Calculated properties

Crystal & Symmetry & Method & net spin moment [Bohr magnetons per atom] \\
\hline
(SBrF2)(AsF6) & P1 & r2SCAN+D4 & 0.00 \\